Calculated properties

Task: estimate the AM05 result for Ta2Sn (space group P63/mmc) (on the lattice of Ta2Ga).
Answer: density of electronic states g(E) within roughly 0.2 eV on either side of the Fermi level 0.751 states/eV per atom

Q: What does RPBE give for Li₂BiNbO₆ (space group No. 146)?
A: The theoretical bandgap energy is 1.55 eV.